We ran MACE-MPA-0 (machine-learned potential) on orthorhombic LiRu2P (Cmcm) (remark: doubtful: it relaxed to a cell whose proportions differ from the given one's by over 8%) and found that its bulk modulus K is 166 GPa.